At the ωB97M-V/SMD//B3LYP-D4 level, HOCl oxidation of the Ge–Ge linkage of GeH2(GeH3)-GeH3 (a molecular model of germanium) in water (single-step oxidation in 1 M etchant, 3 extra water molecules treated explicitly) (remark: this method missed its lab check; B3LYP-D4 and ωB97M-V disagree, so the saddle may be misplaced; only the oxidant's O transfer was searched, and its Cl transfer may be much faster; ωB97M-V's barriers for Ge and SiGe are far above those from measured etch rates) shows a continuum solvation contribution to ΔG‡ at 25 °C of -25.3 kJ mol⁻¹, a ΔZPE term of the free-energy barrier ΔG‡ at 25 °C of -1.2 kJ mol⁻¹, a ΔH_therm contribution to ΔG‡(25 °C) of 5.9 kJ mol⁻¹ and an activation entropy term −TΔS‡ at 25 °C of 39.9 kJ mol⁻¹.